Computed values

We ran DFT (PBE) on YAl2N3 (Cmc21) (+2% uniaxial strain along [010]) and found that its hole conductivity effective mass (directional harmonic mean) is 1.428 m₀.
We ran PET-OMat-S (machine-learned potential) on tetragonal YSc2InN4 (#119) and found that its lowest zone-centre optic mode frequency (negative when imaginary) is 116.5 cm-1.
When GaAl4As5 (Imm2) is calculated with PET-MAD-S 1.6+D3(BJ) (machine-learned potential), the volume is 22.6 A^3/atom.
We ran PET-OMat-S (machine-learned potential) on trigonal W2NbCrN4 (#156) (ε_biax = +1% in the (0001) plane) and found that its volume is 10.2 A^3/atom.
We ran MACE-MPA-0+D3(BJ) (machine-learned potential) on orthorhombic Mg2SnTe3 (#71) and found that its lowest zone-centre optic mode frequency (negative when imaginary) is 54.18 cm-1.
When trigonal Co2Ag2AlP (#156) is calculated with DFT-LDA, the density of electronic states g(E) within roughly 0.2 eV on either side of the Fermi level is 0.692 states/eV per atom.
We ran PET-MAD-S 1.6 (machine-learned potential) on GaAl3As4 (Amm2) and found that its volume is 22.9 A^3/atom.
We ran GW (G0W0 from PBE) on CsCl-type cesium bromide (under 2 GPa) and found that its computed minimum direct energy gap is 6.833 eV. When CsBr (Pm-3m) at ambient pressure is measured, the band gap is 7.3 eV.